Compound, Symmetry, System, Method, Remark, Result
NiCo2Fe2, "R3m, #160", -, PBEsol+DMFT, -, calculated VBM–CBM gap 0.00 eV
ordered Mg0.5Zn0.5O(100) surface, "Pmmn, #59", 9.0 Å film, LDA, -, ionization energy 4.84 eV
Al2Co2Ti(11-20) surface, "R3m, #160", 4.1 Å film, r2SCAN, "doubtful: the cells may differ in a second way, such as a distortion that only some of them made, so their differences needn't come from the stated change", density of states within about 0.2 eV of the Fermi energy 0.839 states/eV per atom; spin polarisation near the Fermi level -18.43 %; maximum site-projected spin moment 1.665 μB
LiTl2TiCl6, P-3m1, "(10-10) surface, 5.9 Å film", MS-PBEl, -, ionization energy 4.50 eV